Simulation summary

According to ωB97X-D3(BJ), the gas-phase formation of ZrH$_2$F$_2$ and HF from ZrHF$_3$ and H$_2$ by protonolysis has a Zr-H distance (new bond in the first product) of 1.85 Å, a Zr-H Mayer bond order (new bond in the first product) of 0.96, a Hirshfeld charge on the Zr in the first product of 0.87 e, a H-F distance (new bond in the second product) of 0.93 Å and a H-F Mayer bond order (new bond in the second product) of 0.97.